DFT results

When C8H16N2O12Se2V2 (P-1) is calculated with r²SCAN+rVV10, the stiffness coefficient c11 is 67.5 GPa, the stiffness coefficient c12 is 12.4 GPa, the stiffness coefficient c13 is 18.8 GPa, the stiffness coefficient c22 is 34.5 GPa, the stiffness coefficient c23 is 18.2 GPa and the stiffness coefficient c33 is 64.8 GPa.

We ran DFT-r2SCAN on tetragonal Li1 Mg4 O12 V3 (I-42d, no. 122) and found that its stiffness coefficient c11 is 212 GPa, its stiffness coefficient c12 is 101 GPa, its stiffness coefficient c13 is 78.4 GPa, its stiffness coefficient c33 is 139 GPa, its stiffness coefficient c44 is 56.7 GPa and its stiffness coefficient c66 is 66.4 GPa.

When orthorhombic Ca1 O5 Se2 (Pbca, no. 61) is calculated with DFT-r2SCAN, the stiffness coefficient c11 is 46.0 GPa, the stiffness coefficient c12 is 13.6 GPa, the stiffness coefficient c13 is 24.2 GPa, the stiffness coefficient c22 is 68.1 GPa, the stiffness coefficient c23 is 26.4 GPa and the stiffness coefficient c33 is 70.1 GPa.

We ran DFT-r2SCAN on orthorhombic Cr1 Ni1 Pt1 V1 (Pmmm, no. 47) and found that its stiffness coefficient c11 is 249 GPa, its stiffness coefficient c12 is 130 GPa, its stiffness coefficient c13 is 141 GPa, its stiffness coefficient c22 is 245 GPa, its stiffness coefficient c23 is 137 GPa and its stiffness coefficient c33 is 350 GPa.

When SmAu2Si2 (I4/mmm) is calculated with DFT-r2SCAN, the stiffness coefficient c11 is 196 GPa, the stiffness coefficient c12 is 62.6 GPa, the stiffness coefficient c13 is 105 GPa, the stiffness coefficient c33 is 203 GPa, the stiffness coefficient c44 is 70.9 GPa and the stiffness coefficient c66 is 34.6 GPa.

When tetragonal Ga1 Rh2 Ti1 (I4/mmm, no. 139) is calculated with DFT-r2SCAN, the stiffness coefficient c11 is 314 GPa, the stiffness coefficient c12 is 169 GPa, the stiffness coefficient c13 is 170 GPa, the stiffness coefficient c33 is 310 GPa, the stiffness coefficient c44 is 108 GPa and the stiffness coefficient c66 is 152 GPa.

When cubic Mn1 Rh1 (Pm-3m, no. 221) is calculated with DFT-r2SCAN, the stiffness coefficient c11 is 211 GPa, the stiffness coefficient c12 is 156 GPa and the stiffness coefficient c44 is 113 GPa.

We ran DFT-r2SCAN on hexagonal B1 O3 Tl3 (P6_3/m, no. 176) and found that its stiffness coefficient c11 is 49.6 GPa, its stiffness coefficient c12 is 10.0 GPa, its stiffness coefficient c13 is 19.9 GPa, its stiffness coefficient c33 is 33.8 GPa and its stiffness coefficient c44 is 10.2 GPa.

When SmRh3Si2 (P6/mmm) is calculated with DFT-r2SCAN, the stiffness coefficient c11 is 325 GPa, the stiffness coefficient c12 is 87.8 GPa, the stiffness coefficient c13 is 125 GPa, the stiffness coefficient c33 is 383 GPa and the stiffness coefficient c44 is 97.5 GPa.

When tetragonal SrMoO4 is calculated with DFT-r2SCAN, the stiffness coefficient c16 is -13.4 GPa.

We ran r²SCAN+U on farringtonite-type MgCo2(PO4)2 and found that its stiffness coefficient c11 is 209 GPa, its stiffness coefficient c12 is 78.0 GPa, its stiffness coefficient c13 is 72.2 GPa, its stiffness coefficient c22 is 133 GPa, its stiffness coefficient c23 is 40.2 GPa and its stiffness coefficient c33 is 114 GPa.

When rhombohedral Cu1 Ga4 Pd3 (R3, no. 146) is calculated with DFT-r2SCAN, the stiffness coefficient c11 is 220 GPa, the stiffness coefficient c12 is 113 GPa, the stiffness coefficient c13 is 97.2 GPa, the stiffness coefficient c33 is 222 GPa, the stiffness coefficient c44 is 57.8 GPa and the stiffness coefficient c14 is 10.8 GPa.